## dimerized (100) surface of Si₀.₅Ge₀.₅ with (2×1) periodicity and one hydrogen atom adsorbed on each dimer atom, C atom (in C2H6Ga; bonded to 3 H and Ga; one of 2 alike) of reacted GaMe3 (split into C2H6Ga (on Ge) and CH3 (on Si)), coverage 0.82 per nm²
PBEsol ΔSCF on r2SCAN+rVV10 geometries results
remark: not checked against measurements; one random arrangement of the alloy; other products may be lower
core-level C 1s binding-energy shift (relative to C bonded to 3 H and Ga in gaseous GaMe3): -0.97 eV

## 1 ML H(fcc)/Ru(0001), C atom (bonded to 3 H and N; one of 8 alike) of intact adsorbed Zr(NMe2)4, coverage 0.99 per nm²
PBEsol ΔSCF on r2SCAN+rVV10 geometries results
remark: not checked against measurements; partly dissociated, with a bond stretched by over 18%; a bond of the surface opens
core-level C 1s binding-energy shift (relative to C bonded to 3 H and N in gaseous Zr(NMe2)4, after adding the adsorbate-free surface's work function): -0.67 eV

## clean (100) surface of MgO, C atom (bonded to 3 H and C; one of 4 alike) of intact adsorbed SiH3(NiPr2), coverage 0.71 per nm²
PBEsol ΔSCF on r2SCAN+rVV10 geometries results
remark: not checked against measurements
core-level C 1s binding-energy shift (relative to C bonded to 3 H and C in gaseous SiH3(NiPr2)): -1.16 eV

## uncovered, distorted (100) face of TaN in its cubic phase, C atom (in C5H7O; bonded to H and 2 C) of reacted acetylacetone (enol) (split into C5H7O (on Ta) and OH (on Ta)), coverage 0.65 per nm²
RPBE ΔSCF on r2SCAN+rVV10 geometries results
remark: not checked against measurements; the thin slab distorts; the surface is metastable, as it has a lower form; the slab is probably too thin, so it may be 0.4 eV off; other products may be lower
core-level C 1s binding-energy shift (relative to C bonded to H and 2 C in gaseous Hacac, after adding the adsorbate-free surface's work function): -3.00 eV

## clean (110) surface of NiAl, C atom (bonded to H and 2 C; one of 4 alike) of intact adsorbed MgCp2, coverage 1.08 per nm²
RPBE ΔSCF on r2SCAN+rVV10 geometries results
remark: not checked against measurements; partly dissociated, with a bond stretched by over 18%
core-level C 1s binding-energy shift (relative to C bonded to H, 2 C and Mg in gaseous MgCp2, after adding the adsorbate-free surface's work function): -1.39 eV

## amorphous SiO2 with 4.1 OH per nm², C atom (in a molecule with no bond to the surface; bonded to 3 H and C; 2.9 Å above the adsorbate-free surface's top heavy atom) of intact adsorbed (3-aminopropyl)triethoxysilane, coverage 0.69 per nm²
r2SCAN ΔSCF on r2SCAN+rVV10 geometries results
remark: not checked against measurements; one small patch, and a learned potential made the glass; the surface is metastable, as it has a lower form
core-level C 1s binding-energy shift (relative to C bonded to 3 H and C in gaseous APTES): 0.70 eV
initial-state part of the C 1s shift (relative to C bonded to 3 H and C in gaseous APTES): 1.18 eV
final-state (screening) part of the C 1s shift (relative to C bonded to 3 H and C in gaseous APTES): -0.48 eV

## amorphous Al2O3 with 7.2 OH per nm², C atom (in a molecule with no bond to the surface; bonded to 2 O and C) of intact adsorbed CF3COOH, coverage 0.90 per nm²
HSE06 ΔSCF on r2SCAN+rVV10 geometries results
remark: not checked against measurements; one small patch, and a learned potential made the glass; the surface is metastable, as it has a lower form; at best metastable, as a reacted form is lower; less sure, as electrons probably drifted into a level that the hole pulls down
core-level C 1s binding-energy shift (relative to C bonded to 2 O and C in gaseous CF3COOH): -1.66 eV

## β-Si3N4(0001) with 6.0 NH2 and 6.0 NH per nm², C atom (in CH5InN; bonded to 3 H and In) of the adsorbed product of the step N-InMe2* + NH3 → N-InMe(NH2)* + CH4 (earlier: InMe3 binds at N-H and loses Me as CH4), coverage 0.67 per nm²
r2SCAN ΔSCF on r2SCAN+rVV10 geometries results
remark: not checked against measurements; the product may have lower forms
core-level C 1s binding-energy shift (relative to C bonded to 3 H and In in gaseous InMe3): -1.62 eV
initial-state part of the C 1s shift (relative to C bonded to 3 H and In in gaseous InMe3): -0.60 eV
final-state (screening) part of the C 1s shift (relative to C bonded to 3 H and In in gaseous InMe3): -1.02 eV

## hydroxylated β-Ga2O3(010), with 5.8 terminal OH and 5.8 bridging OH per nm², C atom (in C3H9Si; bonded to 3 H and Si; one of 3 alike) of the adsorbed product of the step O-H* + SiMe3(NMe2) → O-SiMe3* + HNMe2, coverage 0.73 per nm²
r2SCAN ΔSCF on r2SCAN+rVV10 geometries results
remark: not checked against measurements; the product may have lower forms
core-level C 1s binding-energy shift (relative to C bonded to 3 H and Si in gaseous SiMe3(NMe2)): -0.84 eV
initial-state part of the C 1s shift (relative to C bonded to 3 H and Si in gaseous SiMe3(NMe2)): 0.02 eV
final-state (screening) part of the C 1s shift (relative to C bonded to 3 H and Si in gaseous SiMe3(NMe2)): -0.86 eV

## bare (110)-oriented molybdenum surface, C atom (bonded to 2 H, C and Ga, and to Mo of the surface; one of 2 alike) of intact adsorbed GaEt3, coverage 0.89 per nm²
PBEsol ΔSCF on r2SCAN+rVV10 geometries results
remark: not checked against measurements; at best metastable, as a reacted form is lower
core-level C 1s binding-energy shift (relative to C bonded to 2 H, C and Ga in gaseous GaEt3, after adding the adsorbate-free surface's work function): -1.03 eV

## SiO₂/4H-SiC (polar faces, model 2), C atom (bonded to 1 C at 1.69 Å and 3 Si at 1.90 to 1.91 Å; 0.0 Å from the defect's centre; at the interface at the Si face (0001) of 4H-SiC) at a C dangling bond (backed by three Si, a C adatom over a second-layer C) (charge +1; at the interface at the Si face (0001) of 4H-SiC) in a stack
PBEsol ΔSCF on HSE06 geometries results
remark: atoms' shifts narrowly missed their lab check; one small model of the interface
core-level C 1s binding-energy shift (relative to the same atom without the defect): 1.70 eV
initial-state part of the C 1s shift (relative to the same atom without the defect): 1.83 eV
final-state (screening) part of the C 1s shift (relative to the same atom without the defect): -0.13 eV

## H/Si(100)-(2×1) (1 ML, one H per dimer atom), C atom (in C5H9O2; bonded to H, O and 2 C) of reacted acetylacetone (enol) (turned into C5H9O2 (with H from the slab, on Si)), coverage 0.85 per nm²
PBEsol ΔSCF on r2SCAN+rVV10 geometries results
remark: not checked against measurements; other products may be lower
core-level C 1s binding-energy shift (relative to C bonded to O and 2 C in gaseous Hacac, 1.25, 1.43 and 1.50 Å from its heavy neighbours): -1.91 eV

## bare NiSi (010) substrate (Pnma axes, b < a, c), C atom (bonded to 2 H, N and C) of intact adsorbed HNEtMe, coverage 0.89 per nm²
PBEsol ΔSCF on r2SCAN+rVV10 geometries results
remark: not checked against measurements; the thin slab distorts; the surface is metastable, as it has a lower form
core-level C 1s binding-energy shift (relative to C bonded to 2 H, N and C in gaseous HNEtMe, after adding the adsorbate-free surface's work function): -0.34 eV

## clean (10-10) surface of AlN, C atom (bonded to 2 C and N) of intact adsorbed aniline, coverage 1.08 per nm²
r2SCAN ΔSCF on r2SCAN+rVV10 geometries results
remark: not checked against measurements; less sure, as electrons probably drifted into a level that the hole pulls down
core-level C 1s binding-energy shift (relative to C bonded to N and 2 C in gaseous aniline): 0.22 eV
final-state (screening) part of the C 1s shift (relative to C bonded to N and 2 C in gaseous aniline): -1.53 eV

## clean (110) surface of RuAl, C atom (in C2H6Al; bonded to 3 H and Al) of reacted AlMe2Cl (split into C2H6Al (on Ru) and Cl (on Al and Ru)), coverage 1.00 per nm²
r2SCAN ΔSCF on r2SCAN+rVV10 geometries results
remark: not checked against measurements; other products may be lower
core-level C 1s binding-energy shift (relative to C bonded to 3 H and Al in gaseous AlMe2Cl, after adding the adsorbate-free surface's work function): -1.85 eV
initial-state part of the C 1s shift (relative to C bonded to 3 H and Al in gaseous AlMe2Cl, after adding the adsorbate-free surface's work function): 0.19 eV
final-state (screening) part of the C 1s shift (relative to C bonded to 3 H and Al in gaseous AlMe2Cl, after adding the adsorbate-free surface's work function): -2.04 eV

## monoclinic ZrO₂(-111) hydroxylated to 4.5 bridged OH groups/nm², C atom (in C5H7O2; bonded to H and 2 C) of reacted acetylacetone (enol) (split into C5H7O2 (on Zr) and H (on O)), coverage 0.75 per nm²
r2SCAN ΔSCF on r2SCAN+rVV10 geometries results
remark: not checked against measurements; other products may be lower
core-level C 1s binding-energy shift (relative to C bonded to H and 2 C in gaseous Hacac): -1.14 eV
initial-state part of the C 1s shift (relative to C bonded to H and 2 C in gaseous Hacac): 0.19 eV
final-state (screening) part of the C 1s shift (relative to C bonded to H and 2 C in gaseous Hacac): -1.33 eV